Zn<sub>2</sub>Ir<sub>4</sub>HfMg (P4/mmm)
functional: DFT-r2SCAN
real relative permittivity (n² − k²) at 633 nm: 6.0
optical dielectric constant (imaginary part, 633 nm): 18

C8H8Cu2Mo4N4O13 (P-1)
functional: r2SCAN+rVV10
cell volume per atom: 11.6 Å3/atom